Simulation summary

Crystal	Space group	Case	Theory	Result
(100)-oriented MnFe₃Ni surface	I4mm	film 9.7 angstroms in thickness	r2SCAN	mean distance to the nearest neighbour 2.430 Å; distance between the film's outermost nuclei 8.762 Å; shortest distance between two atoms 2.329 Å
PdNi₄	-	(100) thin film, parent-cubic {211} orientation, thickness of about 7 Å, with replacement of the outermost nickel by iron	PBEsol	mean distance to the nearest neighbour 2.405 Å; height between the outermost atoms 6.187 Å; distance from a replaced site to the nearest atom of the rest of the film 2.364 Å
(110)-oriented Hf₄ZrC₂N₃ surface	I4mm	film 6.8 angstroms in thickness	r2SCAN	mean distance to the nearest neighbour 2.212 Å; distance between the film's outermost nuclei 4.801 Å; shortest distance between two atoms 2.121 Å
(010)-oriented NbFeGe surface	Pnma	film 3.8 angstroms in thickness	r2SCAN	mean distance to the nearest neighbour 2.370 Å; distance between the film's outermost nuclei 2.577 Å; shortest distance between two atoms 2.307 Å
(11-20)-oriented CsTbS₂ surface	R-3m	film 6.1 angstroms in thickness	PBEsol	mean distance to the nearest neighbour 2.842 Å; distance between the film's outermost nuclei 4.815 Å; shortest distance between two atoms 2.588 Å
Sc3CuZn3Si2	P-62m	(10-10) surface, 22.1 Å film	r2SCAN	mean distance to the nearest neighbour 2.575 Å; distance between the film's outermost nuclei 21.18 Å; shortest distance between two atoms 2.491 Å
(010)-oriented LiTaO₃ surface	Cmcm	film 7.5 angstroms in thickness	PBEsol	mean distance to the nearest neighbour 1.857 Å; distance between the film's outermost nuclei 6.029 Å; shortest distance between two atoms 1.778 Å
SbGaS2Te	Cc	(010) surface, 9.3 Å film	PBEsol	mean distance to the nearest neighbour 2.392 Å; distance between the film's outermost nuclei 8.080 Å; shortest distance between two atoms 2.222 Å
(100)-oriented Pt₄Cu₃Al surface	C2/m	film 5.9 angstroms in thickness	r2SCAN	mean distance to the nearest neighbour 2.571 Å; distance between the film's outermost nuclei 4.134 Å; shortest distance between two atoms 2.511 Å
Mg4La5Al	P4/mmm	(110) surface, 5.5 Å film	r2SCAN	mean distance to the nearest neighbour 3.270 Å; distance between the film's outermost nuclei 3.426 Å; shortest distance between two atoms 3.213 Å
Ge3SSeTe	Cm	(010) surface, 5.9 Å film	PBEsol	mean distance to the nearest neighbour 2.485 Å; distance between the film's outermost nuclei 4.133 Å; shortest distance between two atoms 2.224 Å
(11-20)-oriented SrAgIn₂ surface	R-3m	film 9.3 angstroms in thickness	r2SCAN	mean distance to the nearest neighbour 2.973 Å; distance between the film's outermost nuclei 7.319 Å; shortest distance between two atoms 2.818 Å
(101)-oriented BaFe₂Si₂ surface	I4/mmm	film 3.8 angstroms in thickness	r2SCAN	mean distance to the nearest neighbour 2.466 Å; distance between the film's outermost nuclei 3.049 Å; shortest distance between two atoms 2.270 Å
(110)-oriented Ta₃VW₂ surface	P4/mmm	film 9.0 angstroms in thickness	r2SCAN	mean distance to the nearest neighbour 2.692 Å; distance between the film's outermost nuclei 6.733 Å; shortest distance between two atoms 2.640 Å
(110)-oriented AuAsTe surface	P2₁/c	film 8.4 angstroms in thickness	PBEsol	mean distance to the nearest neighbour 2.552 Å; distance between the film's outermost nuclei 7.730 Å; shortest distance between two atoms 2.483 Å
(100)-oriented BaAuIn₂Ge surface	I4mm	film 7.0 angstroms in thickness	r2SCAN	mean distance to the nearest neighbour 2.874 Å; distance between the film's outermost nuclei 5.328 Å; shortest distance between two atoms 2.583 Å
(100)-oriented NbWMo₃ surface	I4mm	film 7.9 angstroms in thickness	r2SCAN	mean distance to the nearest neighbour 2.648 Å; distance between the film's outermost nuclei 6.187 Å; shortest distance between two atoms 2.535 Å
(100)-oriented Ba₂Au surface	I4/mcm	film 15.7 angstroms in thickness	r2SCAN	mean distance to the nearest neighbour 3.271 Å; distance between the film's outermost nuclei 15.28 Å; shortest distance between two atoms 3.197 Å
(110)-oriented Ba₃Zn₄Ge₂ surface	C2/m	film 8.2 angstroms in thickness	r2SCAN	mean distance to the nearest neighbour 2.715 Å; distance between the film's outermost nuclei 7.204 Å; shortest distance between two atoms 2.395 Å
Sc6As5Se	C2/m	(010) surface, 11.5 Å film	r2SCAN	mean distance to the nearest neighbour 2.668 Å; distance between the film's outermost nuclei 9.923 Å; shortest distance between two atoms 2.591 Å
(110)-oriented Pb₃SnSe₄ surface	P4/mmm	film 9.1 angstroms in thickness	HSE06	mean distance to the nearest neighbour 2.970 Å; distance between the film's outermost nuclei 6.047 Å; shortest distance between two atoms 2.882 Å
(100)-oriented CaCo₂SiP surface	I4mm	film 5.7 angstroms in thickness	r2SCAN	mean distance to the nearest neighbour 2.321 Å; distance between the film's outermost nuclei 4.241 Å; shortest distance between two atoms 2.114 Å
(010)-oriented Zr₂IrP surface	P2₁/m	film 3.8 angstroms in thickness	r2SCAN	mean distance to the nearest neighbour 2.553 Å; distance between the film's outermost nuclei 2.031 Å; shortest distance between two atoms 2.548 Å
(110)-oriented Ta₂Ru₃ surface	I4/mmm	film 8.9 angstroms in thickness	r2SCAN	mean distance to the nearest neighbour 2.564 Å; distance between the film's outermost nuclei 6.820 Å; shortest distance between two atoms 2.493 Å
(110)-oriented Ti₃GaC surface	C2/m	film 8.9 angstroms in thickness	r2SCAN	mean distance to the nearest neighbour 2.133 Å; distance between the film's outermost nuclei 8.037 Å; shortest distance between two atoms 1.970 Å
(101)-oriented L10 VPt surface	-	film 15.4 angstroms in thickness	r2SCAN	mean distance to the nearest neighbour 2.634 Å; distance between the film's outermost nuclei 13.21 Å; shortest distance between two atoms 2.579 Å
HfTaSi	-	(100) thin film, roughly 11 angstroms thick, using the ordered phase's crystallographic axes, outermost tantalum atoms replaced by niobium	PBEsol	mean distance to the nearest neighbour 2.678 Å; height between the outermost atoms 9.584 Å; distance from a replaced site to the nearest atom of the rest of the film 2.683 Å
(100)-oriented Pt₄ZnAl₃ surface	I4/mmm	film 10.0 angstroms in thickness	r2SCAN	mean distance to the nearest neighbour 2.584 Å; distance between the film's outermost nuclei 8.444 Å; shortest distance between two atoms 2.452 Å
(001)-oriented AuHf surface	P4/nmm	film 6.3 angstroms in thickness	r2SCAN	mean distance to the nearest neighbour 2.796 Å; distance between the film's outermost nuclei 4.299 Å; shortest distance between two atoms 2.796 Å
(10-10)-oriented Ca₃N₂ surface	R-3c	film 3.5 angstroms in thickness	r2SCAN	mean distance to the nearest neighbour 2.273 Å; distance between the film's outermost nuclei 2.505 Å; shortest distance between two atoms 2.261 Å
(110)-oriented Ba₅Sr₄Mg surface	P4/mmm	film 12.3 angstroms in thickness	r2SCAN	mean distance to the nearest neighbour 4.136 Å; distance between the film's outermost nuclei 9.772 Å; shortest distance between two atoms 3.618 Å
(100)-oriented La₂SnO₅ surface	Pbam	film 9.8 angstroms in thickness	HSE06	mean distance to the nearest neighbour 2.180 Å; distance between the film's outermost nuclei 8.463 Å; shortest distance between two atoms 2.012 Å